Computed values

[B3LYP-D4/C-PCM with no outer waters] [CrF6]3− in water, quartet state, octahedral geometry: bond length from Cr to F = 1.947 Å